{"compound": "amorphous-phase SrTiO3", "system": "reaction Ti-O + H2 → Ti-H + H-O of one molecule with one Ti-O bond, at one 1.98 Å bond picked for a low transition state, with the attacked Ti bonded to 5 O, and the leaving O to 3 Ti and 1 Sr at angles of 96°, 107° and 156° to the bond, at the transition state", "method": "r2SCAN+rVV10", "remark": "a learned potential made the glass; other bonds change too; reducing the cations instead may be far more favourable; the attacked bond doesn't fully break", "net charge on the attacked Ti by Bader partitioning [e]": 2.21, "leaving O Bader charge [e]": -1.27, "QTAIM charge of the molecule's attacking H atom [e]": -0.52, "q_Bader(transferred H) [e]": 0.41}